1. wurtzite-structure GaN containing 12.5 at.% calcium and 12.5 at.% zirconium relative to total cations, 0 GPa, Ga$_{36}$Ca$_6$Zr$_6$N$_{48}$ quasirandom supercell, single configuration, one polar domain: r²SCAN (remark: not checked against measurements) piezoelectric stress coefficient e$_{33}$ 1.35 C/m2, piezoelectric stress coefficient e$_{31}$ -0.46 C/m2, piezoelectric stress coefficient e$_{15}$ -0.25 C/m2, effective thin-film piezoelectric coefficient e$_{31}$,f -1.06 C/m2
2. Sc- and Ta-codoped o-Hf$_{0.5}$Zr$_{0.5}$O$_2$ (Pca2₁), Sc at 6.25% and Ta at 6.25% of the cation sublattice, cell and ions relaxed to zero stress, single Hf$_{14}$Zr$_{14}$Sc$_2$Ta$_2$O$_{64}$ SQS cell, single-domain state, 1 along the long axis, 3 along P measured from the fluorite phase: LDA (remark: not checked against measurements) piezoelectric stress coefficient e$_{33}$ -1.58 C/m2, piezoelectric stress coefficient e$_{31}$ -1.34 C/m2, piezoelectric stress coefficient e$_{32}$ -1.51 C/m2, piezoelectric stress coefficient e$_{15}$ -0.20 C/m2, piezoelectric stress coefficient e$_{24}$ 0.74 C/m2